Computed values

At the DFT-PBEsol level, C₅Si₄V (R3m) shows a net magnetic moment of 0.1 μB per atom.

At the DFT-HSE06 level, HfZr2SiC4 (P3m1) (at 5 GPa) shows a mean electron effective mass of 0.52 electron masses.

At the DFT-r2SCAN level, C₁₄H₂₄Pb₂ (C2/m) (remark: doubtful) shows a mean electron effective mass of 2.82 electron masses.

At the DFT (LDA) level, Li2MnCl4 (I-42m) (+2.4% biaxial strain in the (001) plane) shows a net magnetic moment of 0.7 μB per atom.

At the MACE-MPA-0 (machine-learned potential) level, AsTiV (P6̄2m) shows a bulk modulus of 162 GPa.

According to DFT (LDA), Br₅HfITl₂ (I4mm) has a hole mass (harmonic mean over directions) of 0.767 m_e.

At the DFT-PBEsol level, Li2BaCd2Ge2 (R-3m) (-1% uniaxial strain along [1-100]) shows a density of states within about 0.2 eV of the Fermi level of 0.272 states/eV per atom, an energy relative to the unstrained cell of 0.595 meV/atom and a uniaxial stress, positive in tension of -0.834 GPa.

At the SevenNet-0 (machine-learned potential) level, Ag₂O₄U (I4/mmm) (remark: without LO-TO splitting) shows a highest zone-center phonon frequency of 687 cm⁻¹.